Cu substituting for Al at the Σ11 (113)[1-10] symmetric tilt grain boundary in L12 Al3Sc, substituting on the most open Al site, one solute atom per 1.11 nm²; r2SCAN meta-GGA (remark: not checked against measurements); segregation energy from substitutional solution in the Al3Sc bulk (negative when the solute is bound): 0.12 eV
P on the Al site at the coincidence interface between Al3Sc(111) and O-terminated α-quartz SiO2(0001), Al-site substitutional solute 3.0 Å off the interface plane, 1 solute per 0.87 nm², 3:4 surface-cell ratio, 30° in-plane rotation, SiO2 under 1.7% and 1.7% strain; r2SCAN meta-GGA (remark: not checked against measurements; an idealized interface, with no sites tried inside the SiO2; the partner has distorted; a lower structure may exist); segregation energy from substitutional solution in the Al3Sc bulk (negative when the solute is bound): -0.90 eV
S_Sc at the Al3Sc(111)//Ru(0001) CSL interface, substituting on the most compressed Sc site, one solute atom per 0.87 nm², matched at 3:13 surface cells, rotated by 16.1°, Ru strained by 2.7% and 2.7%; r2SCAN meta-GGA (remark: not checked against measurements; an idealized interface, with no sites tried inside the Ru); segregation energy from substitutional solution in the Al3Sc bulk (negative when the solute is bound): -1.33 eV
S-for-Al substitution at the CSL interface of Al3Sc(111) and N-terminated TiN(111), area per solute 0.87 nm², supercell with 1:4 surface cells, rotation angle 0°, in-plane strains in TiN of -3.4% and -3.4%; r2SCAN meta-GGA (remark: not checked against measurements; an idealized interface, with no sites tried inside the TiN); E_seg at the most stable segregation site, relative to a substitutional site in bulk Al3Sc (negative if bound): -0.52 eV